DFT results

Calculations on InGaBAs3 (space group Imm2) with optB88-vdW (remark: doubtful: it includes the strain energy of another functional's geometry) yield a formation energy of 0.06 eV per atom.